HfAl3 in I4/mmm, No. 139, one added atom of chlorine, on the Al sublattice, displacing the host Al, D0_22 type by PBEsol (remark: not checked against measurements; may not be converged with the cell's size) => formation energy above that of the most favorable Cl site, at the Al-rich extreme where the formation energy of a native defect falls to zero 1.12 eV, formation energy above that of the most favorable Cl site, at the Hf-rich extreme where the formation energy of a native defect falls to zero 1.40 eV, formation energy relative to the most stable Cl site, at the midpoint of the chemical potential range 1.03 eV
YAl3 in P63/mmc, No. 194, defect pair of a Cl interstitial and the Y vacancy by RPBE (remark: not checked against measurements) => formation energy above that of the most favorable Cl site, at the Al-rich extreme where the formation energy of a native defect falls to zero 0.00 eV, formation energy above that of the most favorable Cl site, at the Y-rich extreme where the formation energy of a native defect falls to zero 3.93 eV, formation energy relative to the most stable Cl site, at the midpoint of the chemical potential range 1.88 eV